formula & space group & case & functional & volume [Å³/atom] \\
\hline
CoNiAl2 & Cmmm & -0.5% biaxial strain in the (001) plane & DFT-PBE & 11.8 \\
PtCo2Si6 & Immm, no. 71 & - & DFT-PBEsol & 13.5 \\